Simulation summary

Compound	Symmetry	Case	Theory	Remark	Result
ordered In0.5Ga0.5Se	P63mc, no. 186	sheet, layer count 3	PBE+D3(BJ)	doubtful	ionization potential 5.13 eV
InPdAu3Sn3	Pm, no. 6	antimony on the tin site (Sb_Sn) (next to 3 Au, 2 Pd and 2 Sn), 16.7% Sb substitution	r2SCAN meta-GGA	-	electronic density of states near the Fermi level (within about 0.4 eV) 0.355 states/eV per atom
HfGeO4	I41/a	(101) surface, 8.8 Å film	GGA-PBEsol	-	ionization potential 6.25 eV
Zr2SnSiO8	I-4m2	-	GGA-PBE	-	mean high-frequency relative permittivity 4.541; isotropically averaged refractive index n(λ → ∞) 2.131; optical anisotropy Δn (ne − no) 0.114
Hf2S	P63/mmc, no. 194	selenium on the sulfur site (Se_S), 1 out of 8	GGA-PBE	doubtful	electronic density of states near the Fermi level (within about 0.4 eV) 0.426 states/eV per atom
(010) LaCu2InO4 surface	C2/m, no. 12	d_slab = 3.6 Å	GGA-PBE	-	nearest-neighbor distance averaged over all atoms 1.902 angstrom; geometric slab thickness excluding atomic radii 2.075 angstrom; shortest nearest-neighbor distance 1.807 angstrom
CaF2-type CoSi2	-	antimony on the silicon site (Sb_Si), 1 out of 16	GGA-PBEsol	-	energy of substitution 1.71 eV
In2Ga3AsN4	P1, no. 1	-	r2SCAN meta-GGA	-	electron effective mass 0.07 m_0
Si3Ge2Sn	Imm2	-	HSE06 hybrid DFT	-	calculated band gap 0.91 eV
ordered InP0.5Sb0.5	R3m, no. 160	-	PET-OMat-S (machine-learned potential)	without LO-TO splitting	top zone-centre optical mode 277 cm^-1
R8 Ge	R-3, no. 148	substitutional aluminum (Al_Ge) (site 1 of 2), 1 out of 32	optB86b-vdW	-	electronic density of states near the Fermi level (within about 0.4 eV) 0.155 states/eV per atom
In2SeS	P63mc	sheet, 1 layer	rVV10	-	E_f -0.47 eV per atom